C8H14CdCl2N6O2 in P-1, #2 by r²SCAN+rVV10 → effective electron mass along a direction 9° from [010] 2.2 m₀, electron effective mass at 10° from the normal to the bc plane 5.2 m₀
Na3Sr3SbAs2 in P-62m by r²SCAN+rVV10 → m_e* (∥ ab) 0.36 m₀, electron effective mass m_e* along the c direction 0.13 m₀
RbTl2AlF6 in R-3m, #166 by DFT (r2SCAN) → m_e* (∥ ab) 0.58 m₀, electron effective mass m_e* along the c direction 0.61 m₀
CaPb3Br8 in R-3m by r²SCAN+rVV10 → m_e* (∥ ab) 0.44 m₀, electron effective mass m_e* along the c direction 26 m₀